Q: What does HSE06 give for Li3S3SeV (No. 160)?
A: The median energy of the optical transitions is 5.958 eV.

Task: estimate the r2SCAN result for the (001) surface of CoNi (Pnma) (9.9 Å film).
Answer: magnetic moment 1.3 μB per atom